First-principles data

Task: estimate the TPSS result for the (001) surface of monoclinic sodium metaantimonite (NaSbO2) [C2/c, monoclinic] (film thickness 10.9 Å).
Answer: valence band maximum below the vacuum level 4.72 eV

Task: estimate the LDA (VWN) result for fluorite-type Al2Au.
Answer: DOS within ~0.4 eV of E_F 0.298 states/eV per atom

Q: What does r2SCAN meta-GGA give for Ti6MoWC2N2 [C2]?
A: The average volume per atom is 12.8 Å3/atom.

Q: What does PBE+D3(BJ) give for monoclinic In6S3Se2Te [Cm, monoclinic]?
A: The mean separation ⟨d⟩ between selenium and its 3 closest neighbors is 2.638 angstrom and the mean separation ⟨d⟩ between tellurium and its 3 closest neighbors is 2.810 angstrom.